Calculated properties

According to HSE06 hybrid DFT, Ta6U2O19 (space group No. 63) has a calculated least direct gap of 2.43 eV.

At the r²SCAN+rVV10 level, In5AtBr4 (space group No. 12) shows a calculated least direct gap of 1.01 eV, a calculated band gap with spin-orbit coupling of 0.74 eV and a calculated least direct gap with spin-orbit coupling of 0.85 eV.

At the HSE06 hybrid DFT level, B1 scandium(III) nitride shows a calculated least direct gap of 2.01 eV and a calculated band gap with spin-orbit coupling of 0.91 eV. When ScN (Fm-3m) is measured, the smallest direct gap is 2.1 eV (rock-salt) and the band gap is 0.9 eV.

At the HSE06 hybrid DFT level, CaKPSe4 (space group No. 11) shows a calculated least direct gap of 2.59 eV and a calculated band gap with spin-orbit coupling of 2.45 eV.